DFT results

With PBEsol, we obtain for Pb-site Sb in a sheet of lead(II) bromide (doped with 25% antimony) a net spin moment of the cell of 1 μB and a largest spin moment on one atom of 0.325 μB.

With HSE06@PBE, we obtain for the (0001) surface of α-quartz SiO2 in P3221 (9.1 Å film) an ionization potential of 9.76 eV. Measurements on SiO2 (amorphous) find an ionisation energy of 9.4 eV.